1. Al$_2$Cu (Cmcm, No. 63), neutral Va$_{Cu}$, 36-atom cell, Al-rich: DFT-PBEsol ΔE$_f$ 0.65 eV
2. ReRuB4 (P-6m2), neutral B vacancy (site 2 of 2), 24-atom cell, from the pure elements: DFT-PBEsol ΔE$_f$ 2.67 eV
3. Ge$_3$Si$_2$C (Cm, No. 8), neutral Va$_{C}$ (next to 1 Ge and 3 Si), 36-atom cell, from the pure elements: DFT-PBE (remark: doubtful: it includes the strain energy of another functional's geometry) ΔE$_f$ -0.86 eV
4. Zr$_3$CN (R-3, No. 148), neutral C$_{N}$, 30-atom cell, from the pure elements: DFT-PBE (remark: doubtful: it includes the strain energy of another functional's geometry) ΔE$_f$ 1.91 eV
5. Cd$_4$S$_2$SeTe (R3m, No. 160), neutral Va$_{Cd}$ (next to 1 S and 3 Se), 32-atom cell, from the pure elements: DFT-PBEsol ΔE$_f$ 2.96 eV
6. LuGa$_3$ (Pm-3m, No. 221), neutral Ga$_{i}$, 32-atom cell, Lu-rich: PBEsol+D3(BJ) (remark: doubtful: it includes the strain energy of another functional's geometry) ΔE$_f$ 1.47 eV
7. K2AgBi (Cmcm), neutral Bi vacancy, 32-atom cell, from the pure elements: PET-OMat-S (machine-learned potential) ΔE$_f$ 1.88 eV
8. SnGe$_5$ (P3m1, No. 156), neutral Va$_{Ge}$ (site 5 of 5), 24-atom cell, Ge-rich: LAK (remark: doubtful: it includes the strain energy of another functional's geometry) ΔE$_f$ 1.26 eV
9. SnSi$_4$C$_5$ (R3m, No. 160), neutral Va$_{C}$ (site 2 of 5), 30-atom cell, from the pure elements: PET-OMAD-S (machine-learned potential) ΔE$_f$ 3.67 eV
10. YSc$_2$In$_2$N$_5$ (C2/m, No. 12), neutral Va$_{N}$ (next to 3 In, 1 Sc and 2 Y), 30-atom cell, from the pure elements: MACE-MPA-0 (machine-learned potential) ΔE$_f$ 2.00 eV
11. β-trisilicon tetranitride, neutral Li$_{i}$, 42-atom cell, N-rich: r2SCAN+rVV10 ΔE$_f$ 2.52 eV
12. Ba$_2$ZrTiO$_6$ (P4mm, No. 99), neutral H$_{i}$, 30-atom cell, from the pure elements: DFT-PBE ΔE$_f$ 1.31 eV
13. BiScAl$_2$O$_6$ (R3, No. 146), neutral Li$_{i}$, 40-atom cell, from the pure elements: rSCAN (remark: doubtful: it includes the strain energy of another functional's geometry) ΔE$_f$ 2.28 eV
14. barium magnesium niobium oxide (Ba$_3$MgNb$_2$O$_9$) (P-3m1, No. 164), neutral Va$_{Ba}$ (site 1 of 2), 30-atom cell, from the pure elements: LAK (remark: doubtful: it includes the strain energy of another functional's geometry) ΔE$_f$ 9.67 eV
15. Ru$_3$RhAl$_4$ (Im-3m, No. 229), neutral Va$_{Ru}$, 32-atom cell, from the pure elements: DFT-r2SCAN ΔE$_f$ 1.66 eV
16. rutile TiO2 (P42/mnm), neutral N interstitial, 24-atom cell, O-rich: MACE-MPA-0+D3(BJ) (machine-learned potential) ΔE$_f$ 4.21 eV